compound & case & method & remark & Hf 4f core-level shift relative to the mean binding energy inside the defect-free monoclinic HfO₂ [eV] \\
\hline
monoclinic HfO2(001) on amorphous SiO2 & Hf atom (bonded to 5 O at 2.05 to 2.23 Å and 1 Si at 2.75 Å; 2.0 Å from the defect's centre; 1.2 Å into the monoclinic HfO2 from the interface) at an O vacancy (charge -1; spin moment 1 μB; 0.5 Å into the monoclinic HfO2 from the interface) in a stack & HSE06 ΔSCF & atoms' shifts narrowly missed their lab check; one small model of the interface; the mean of any spin-split line; includes a move of the unpaired electrons, which photoemission may not show; the frozen core made Hf's shifts 21% too large in test molecules & -1.56 \\